At the transition-state theory on PBEsol level, a single adatom of In at a step of type A (square microfacet) on Ru(0001) (remark: the same calculation in r2SCAN+rVV10 missed its lab check on barriers) shows a terrace diffusion hop rate per path at 25 °C of 3.6e+10 s⁻¹.
According to transition-state theory on PBEsol with r2SCAN+rVV10's prefactor, a lone Ti adatom on stepped Ir(111) at the B step (triangular microfacet) (remark: the same calculation in r2SCAN+rVV10 missed its lab check on barriers) has a terrace diffusion hop rate per path at 25 °C of 1.4e+06 s⁻¹, a terrace diffusion hop rate per path at 100 °C of 2.7e+07 s⁻¹, a terrace diffusion hop rate per path at 250 °C of 8e+08 s⁻¹ and a terrace diffusion hop rate per path at 400 °C of 5.2e+09 s⁻¹.